Calculated properties

HNiOCl (P63mc) by PBEsol → formation energy per atom -0.79 eV atom⁻¹
C3Cr2N5Ti6 (P1), neutral C-site vacancy (V_C) (site 2 of 3), 32-atom supercell, referenced to the pure elements by LDA (remark: doubtful: it includes the strain energy of another functional's geometry) → defect formation enthalpy ΔH_f 0.98 eV
Ge2HfTa2Zr (I4mm), substitutional W impurity at the Ta site (W_Ta), 1 out of 10 by PBEsol → electronic DOS in a window of about ±0.4 eV centered on the Fermi energy 0.415 states/eV per atom
CoGaMnRu (110) surface (F-43m), 4.1-Å-thick slab by HSE06 → vacuum work function 4.07 eV
CuGaHfSc (F-43m), neutral Sc antisite on the Cu site (Sc_Cu), 32-atom supercell, referenced to the pure elements by HSE06 (remark: doubtful: it includes the strain energy of another functional's geometry) → defect formation enthalpy ΔH_f 0.96 eV
HfNb6Mo2 (C2/m), (001) surface, 9.3 Å film by HISS → vacuum work function 3.55 eV
SrNi2Ga9 (P6/mmm), Cd substituting for Ga (2-fold site), 1 in 18 by HSE06 (remark: doubtful: the cell's symmetry or starting geometry may have kept it from a lower structure) → substitutional energy 0.58 eV
CuF4Na2 (010) surface (P21/c), 9.2-Å-thick slab by r2SCAN → electron affinity 3.81 eV
Al4Cu3Mn (110) surface (P4/mmm), 4.1-Å-thick slab by HISS → magnetization M 0.54 μB/atom
NaMg2InSe4 (I-42m), (100) surface, 6.2 Å film by HSE06 → average nearest-neighbor distance ⟨d_NN⟩ 2.535 Å, height difference between the highest and lowest nuclei in the film 6.133 Å, shortest interatomic distance d_min 2.447 Å
SrPdGa (P-62m) by PBEsol → electronic DOS in a window of about ±0.4 eV centered on the Fermi energy 0.518 states/eV per atom
CuO2Rb (100) surface (Cmcm), 9.7-Å-thick slab by vdW-DF3-opt2 (remark: doubtful: it includes the strain energy of another functional's geometry) → surface energy per unit area 0.31 J/m²
La3Co3Sb (P63/m), Pb substituting for Sb, 1 in 4 by r2SCAN (remark: doubtful: the cells may differ in a second way, such as a distortion that only some of them made, so their differences needn't come from the stated change) → electronic DOS in a window of about ±0.4 eV centered on the Fermi energy 0.849 states/eV per atom, spin polarization P close to the Fermi level -36.46 %, cell spin magnetic moment 11.07 μB, maximum local spin moment 1.688 μB
ordered InTe0.5Se0.5 (P-3m1) by evGW0@r²SCAN → calculated lowest direct band-gap energy E_dir 1.105 eV
Al3AsIn5P7 (R3m) by HSE06 → calculated largest energy gap near the Fermi level 1.451 eV, calculated E_LUMO − E_HOMO 1.451 eV
GaMgNO (100) surface (Pca21), 5.6-Å-thick slab by r2SCAN → electron affinity 3.03 eV
VS (P-6m2), neutral B interstitial, 36-atom cell by r2SCAN → electronic DOS in a window of about ±0.4 eV centered on the Fermi energy 0.684 states/eV per atom
CrN2Nb2Ta (100) surface (P4/nmm), 4.6-Å-thick slab by MACE-MPA-0 (machine-learned potential) → surface energy per unit area 2.37 J/m²
H4PtSr2 (I4/mmm) by B3LYP → calculated largest energy gap near the Fermi level 1.941 eV, calculated E_LUMO − E_HOMO 1.941 eV
CaGaRh2Si (100) surface (P4/nmm), 6.2-Å-thick slab by PBEsol → surface energy per unit area 1.50 J/m²
Pd4Ti3 (R-3) by r²SCAN+SOC → electronic DOS in a window of about ±0.4 eV centered on the Fermi energy 0.971 states/eV per atom
Ba5Ta4O15 (P-3m1), Ir substituting for Ta (3-fold site), 1 in 4 by r2SCAN → unit-cell edge length a 5.775 Å, c-axis length 11.81 Å, mean distance between the dopant and its 3 nearest neighbours 1.885 Å, atomic volume change ΔΩ/Ω_0 -1.155 %
BaLa2Ni2O8Sr (Amm2) by r2SCAN (remark: doubtful: the cell and its end members may not have kept one structure) → SrLaNiO4–BaLaNiO4 mixing energy (Cmcm endmembers as reference) 3.926 meV atom⁻¹
SiC (silicon carbide) (P3m1) by LDA → calculated largest energy gap near the Fermi level 1.697 eV, calculated E_LUMO − E_HOMO 1.697 eV [observed: SiC (4H, P63mc): band gap = 3.2 eV (indirect)]